We ran rev-vdW-DF2//r²SCAN+rVV10 on the reaction O-Sn(NMe2)3* + H2O + H2O → O-Sn(NMe2)2(OH)* + HNMe2 + H2O (co-reactant's ligand exchange; following O-H* + Sn(NMe2)4 → O-Sn(NMe2)3* + HNMe2; the grafted Sn is bonded to one O of the surface) on hydroxylated α-cristobalite SiO2(101) with 4.9 single silanols per nm² (1.63 nm² cell) (remark: not checked against measurements) and found that its joint adsorption energy of the two molecules in the pre-reaction state, bound if negative is -1.18 eV, its E_rxn (separated products vs. separated reactants) is -0.19 eV, its E(separated products, best site found) − E(separated reactants) is -0.25 eV, its reaction energy excluding product desorption (separated reactants to adsorbed products) is -1.49 eV and its desorption energy E_des of both volatile products is 1.30 eV.